First-principles data

According to RPBE at r2SCAN's lattice, a complex of a N substitutional on C and N in an interstitial position (N(C)–N(i)) in 4H-SiC (space group P63mc) (4H polytype, charge state +1, point group Cs) has a N–C bond length at the defect of 1.388 Å and a ⟨d(N–Si)⟩ over 2 Si neighbours of the defect N closest to Si of 1.853 Å. At the r2SCAN+rVV10 level, an N atom (bonded to 2 C and Zr; one of 2 alike) of intact adsorbed ZrCp(NMe2)3 on silicon (100) surface in the 2×1 reconstruction with one fluorine atom bonded to each dimer atom (surface concentration Γ = 0.85 nm⁻²) (remark: at best metastable, as a reacted form is lower) shows a bond length d(N-C) of 1.45 Å, a bond length d(N-Zr) of 2.06 Å and a height above the topmost non-hydrogen atom of the adsorbate-free surface of 2.9 Å.